DFT results

compound	system	theory	remark	shortest bond from adsorbate H to surface Ge [Å]
atomic H adsorbed on Ge(100)-(2×1), with one H on each dimer atom	coverage of 0.78 nm⁻²	r²SCAN+rVV10	at best metastable, as a reacted form is lower in r2SCAN+rVV10; a bond of the surface opens	1.54